Computed values

A neutral Sc vacancy defect (8-fold site) in Sc4BiSe2 (#11) (supercell of 28 atoms) was studied in DFT-HSE06, where its electronic density of states near the Fermi level (within about 0.4 eV) equals 0.509 states/eV per atom. Ba4Sr4Ca5 (#2) was studied in HSE12s, where its electronic density of states near the Fermi level (within about 0.4 eV) equals 1.217 states/eV per atom.